Computed values

We ran r2SCAN + SOC on electrons in Mg2CdZn2Se5 (Imm2) and found that its S (900 K, doping 1e+18 cm⁻³) is -411 μV K⁻¹, its S (900 K, doping 1e+19 cm⁻³) is -221 μV K⁻¹ and its S (900 K, doping 1e+20 cm⁻³) is -78 μV K⁻¹.

We ran HSE06 + SOC on electrons in the conduction band of tetragonal CaZnAsF (P4/nmm, no. 129) and found that its S (900 K, doping 1e+18 cm⁻³) is -616 μV K⁻¹, its S (900 K, doping 1e+19 cm⁻³) is -421 μV K⁻¹, its S (900 K, doping 1e+20 cm⁻³) is -239 μV K⁻¹ and its S (900 K, doping 1e+21 cm⁻³) is -95 μV K⁻¹.

When electrons in the conduction band of orthorhombic YCuS2 (yttrium copper sulfide) (P212121, no. 19) is calculated with r2SCAN + SOC, the S (900 K, doping 1e+18 cm⁻³) is -622 μV K⁻¹, the S (900 K, doping 1e+19 cm⁻³) is -427 μV K⁻¹, the S (900 K, doping 1e+20 cm⁻³) is -245 μV K⁻¹ and the S (900 K, doping 1e+21 cm⁻³) is -123 μV K⁻¹.

We ran HSE06 + SOC on holes in Sc2O2(SeO3) (P21/c) (remark: The holes are so heavy that they may hop rather than move in bands, which the calculation assumes) and found that its S (900 K, doping 1e+18 cm⁻³) is 834 μV K⁻¹, its S (900 K, doping 1e+19 cm⁻³) is 635 μV K⁻¹, its S (900 K, doping 1e+20 cm⁻³) is 437 μV K⁻¹ and its S (900 K, doping 1e+21 cm⁻³) is 241 μV K⁻¹.

We ran r2SCAN + SOC on electrons in BaAl2Ge2 (Pnma) (remark: The undoped crystal's own electrons and holes change the coefficient by 10 μV/K or more up to 10²⁰ per cm³ at 300 K, up to 10²⁰ at 600 K and up to 10²⁰ at 900 K, and the second set's often at heavier doping and lower temperature too. Those values hang on the overlap, and on giving electrons and holes the same relaxation time. r2SCAN can close a real gap. HSE06 gives these bands no gap) and found that its S (900 K, doping 1e+18 cm⁻³) is -30 μV K⁻¹, its S (900 K, doping 1e+19 cm⁻³) is -33 μV K⁻¹, its S (900 K, doping 1e+20 cm⁻³) is -57 μV K⁻¹ and its S (900 K, doping 1e+21 cm⁻³) is -54 μV K⁻¹.

We ran r2SCAN + SOC on p-type transport in monoclinic Bi2Si2O7 (C2/m, no. 12) and found that its S (900 K, doping 1e+18 cm⁻³) is 703 μV K⁻¹, its S (900 K, doping 1e+19 cm⁻³) is 505 μV K⁻¹, its S (900 K, doping 1e+20 cm⁻³) is 308 μV K⁻¹ and its S (900 K, doping 1e+21 cm⁻³) is 128 μV K⁻¹.

When p-type transport in tetragonal BeSe (beryllium selenide) (P42/mnm, no. 136) is calculated with HSE06 + SOC, the S (900 K, doping 1e+18 cm⁻³) is 662 μV K⁻¹, the S (900 K, doping 1e+19 cm⁻³) is 464 μV K⁻¹, the S (900 K, doping 1e+20 cm⁻³) is 273 μV K⁻¹ and the S (900 K, doping 1e+21 cm⁻³) is 118 μV K⁻¹.

When holes in InSnSe3 (P-1) is calculated with HSE06 + SOC, the S (900 K, doping 1e+18 cm⁻³) is 4 μV K⁻¹, the S (900 K, doping 1e+19 cm⁻³) is 4 μV K⁻¹, the S (900 K, doping 1e+20 cm⁻³) is 5 μV K⁻¹ and the S (900 K, doping 1e+21 cm⁻³) is 9 μV K⁻¹.